Calculated properties

MS-B86bl gives transjordanite (Ni2P) a density of states within about 0.2 eV of the Fermi level of 0.565 states/eV per atom. DFT-r2SCAN predicts that TiMoSi2 (Pmn2_1, #31) (remark: doubtful: the average over energy may be far from the value at the Fermi level itself, and can even change the other way) has a density of states within about 0.2 eV of the Fermi level of 0.443 states/eV per atom. optB86b-vdW gives NbPt2 (Immm) (+3% uniaxial strain along [010], other dimensions held) a density of states within about 0.2 eV of the Fermi level of 0.573 states/eV per atom, a mean Fermi velocity of 6.045 10⁵ m/s, an energy relative to the unstrained cell of 15.81 meV/atom and a uniaxial stress, positive in tension of 10.46 GPa. DFT-PBEsol predicts that Ba2MnZn2As2O2 (I4/mmm) (-1% biaxial strain in the (001) plane) has a density of states within about 0.2 eV of the Fermi level of 0.352 states/eV per atom, a spin polarisation near the Fermi level of -76.41 %, a largest spin moment on one atom of 3.717 μB, an energy relative to the unstrained cell of 0.882 meV/atom and a mean in-plane stress, positive in tension of -0.817 GPa.